Calculated properties

When an unsupported w-AlN(10-10) film (P6_3mc, 6 cation layers) (1 Ga (on Al) per 92 Å² 3×2 cell, clean faces, dopants at the film centre) is calculated with r2SCAN+rVV10 (remark: not checked against measurements), the mean CN_eff(Ga) is 4.0, the average Ga bond length is 1.943 angstrom, the avg. Ga partial charge (Bader) is 1.61 e and the average change in bond vectors far from the dopants is 0.00 angstrom.